La diffusion along the Σ11 (113)[1-10] symmetric tilt grain boundary in fcc Rh
functional: r2SCAN meta-GGA
remark: this method missed its lab check
relative stability of substitutional La (energy above the lowest-energy La state there): 0.87 eV
energy of the La–vacancy pair on the Rh lattice sites above the La ground-state configuration there: 0.00 eV